1. Ge (Fd-3m), ordered alloy formed by replacing 1 out of every 16 Ge atoms with Ti, cell formula Ge$_{15}$Ti, SG F-43m, charge 0, shear plane (111), shear direction [11-2], other σ$_{ij}$ = 0: RPBE τ$_{true}$ at shear strain γ = 18.4% 3.60 GPa, τ$_{true}$ at shear strain γ = 19.7% 3.67 GPa, τ$_{true}$ at shear strain γ = 20.4% 3.67 GPa, τ$_{true}$ at shear strain γ = 20.7% 3.64 GPa, τ$_{true}$ at shear strain γ = 21% 3.40 GPa
2. cubic ZrC (zirconium carbide) (Fm-3m), fully relaxed (111)[11-2] shear deformation: DFT (PBEsol) τ$_{true}$ at shear strain γ = 1.4% 2.52 GPa, τ$_{true}$ at shear strain γ = 3.5% 6.37 GPa, τ$_{true}$ at shear strain γ = 7% 12.8 GPa, τ$_{true}$ at shear strain γ = 10.5% 19.2 GPa, τ$_{true}$ at shear strain γ = 14% 25.2 GPa
3. InSb (F-43m), in shear on (111) along [1-10], other stresses relaxed: DFT (r2SCAN) τ$_{true}$ at shear strain γ = 1.4% 0.25 GPa, τ$_{true}$ at shear strain γ = 3.5% 0.62 GPa, τ$_{true}$ at shear strain γ = 7% 1.23 GPa, τ$_{true}$ at shear strain γ = 10.5% 1.78 GPa, τ$_{true}$ at shear strain γ = 14% 2.26 GPa, τ$_{true}$ at shear strain γ = 17.5% 2.65 GPa
4. hexagonal BN (P6$_{3}$mc), wurtzite phase, under pure shear stress on the (0001) plane in the [1-100] direction: RPBE (remark: past the first instability in r2SCAN) τ$_{true}$ at shear strain γ = 28% 67.5 GPa, τ$_{true}$ at shear strain γ = 28.9% 67.4 GPa
5. NiGe (Pnma), MnP-type structure, axes b < a < c, in shear on (010) along [001], other stresses relaxed: DFT (r2SCAN) τ$_{true}$ at shear strain γ = 1.4% 1.15 GPa, τ$_{true}$ at shear strain γ = 3.5% 2.74 GPa, τ$_{true}$ at shear strain γ = 7% 4.62 GPa, τ$_{true}$ at shear strain γ = 8.8% 5.14 GPa, τ$_{true}$ at shear strain γ = 9.2% 5.14 GPa, τ$_{true}$ at shear strain γ = 9.6% 4.99 GPa
6. cubic NaCl (sodium chloride) (Fm-3m), fully relaxed (001)[110] shear deformation: DFT (PBEsol) τ$_{true}$ at shear strain γ = 1.4% 0.17 GPa, τ$_{true}$ at shear strain γ = 3.5% 0.42 GPa, τ$_{true}$ at shear strain γ = 7% 0.82 GPa, τ$_{true}$ at shear strain γ = 10.5% 1.20 GPa, τ$_{true}$ at shear strain γ = 14% 1.55 GPa, τ$_{true}$ at shear strain γ = 17.5% 1.84 GPa
7. NbAl3 (I4/mmm), D022 structure, in shear on (110) along [1-10], other stresses relaxed: RPBE (remark: past the first instability in r2SCAN) τ$_{true}$ at shear strain γ = 19.1% 10.8 GPa, τ$_{true}$ at shear strain γ = 21% 10.5 GPa, τ$_{true}$ at shear strain γ = 24.5% 8.77 GPa
8. trigonal Ni$_{2}$Al$_{3}$ intermetallic (P-3m1), Ni2Al3-type (D5₁₃), relaxed shear on (10-11) along [-12-10]: RPBE (remark: the indices depend on the axes' setting, which may be turned 180° about c from the usual one) τ$_{true}$ at shear strain γ = 1.4% 1.14 GPa, τ$_{true}$ at shear strain γ = 3.5% 2.81 GPa, τ$_{true}$ at shear strain γ = 7% 5.48 GPa, τ$_{true}$ at shear strain γ = 10.5% 7.97 GPa, τ$_{true}$ at shear strain γ = 14% 10.1 GPa, τ$_{true}$ at shear strain γ = 17.5% 12.0 GPa
9. Co (P63/mmc), in shear on (11-20) along [0001], other stresses relaxed: DFT (PBEsol) (remark: past the first instability in PBEsol) τ$_{true}$ at shear strain γ = 12.2% 10.9 GPa, τ$_{true}$ at shear strain γ = 14% 11.5 GPa, τ$_{true}$ at shear strain γ = 15.5% 11.7 GPa, τ$_{true}$ at shear strain γ = 17.5% 11.4 GPa, τ$_{true}$ at shear strain γ = 21% 8.29 GPa
10. cubic Ru (Fm-3m), relaxed (111)[11-2] shear, constant hydrostatic P = 4 GPa, stress and strain measured from the pressurized state: DFT (r2SCAN) (remark: past the first instability in r2SCAN) τ$_{true}$ at shear strain γ = 10.5% 16.1 GPa, τ$_{true}$ at shear strain γ = 14% 20.5 GPa, τ$_{true}$ at shear strain γ = 17.5% 23.4 GPa, τ$_{true}$ at shear strain γ = 21% 24.7 GPa, τ$_{true}$ at shear strain γ = 24.5% 23.9 GPa